RhSr₄Cl₃ (P2/c) was studied in r2SCAN+rVV10, where its distance between the nearest strontium and rhodium atoms equals 2.88 Å and its distance between the nearest strontium and chlorine atoms equals 2.94 Å.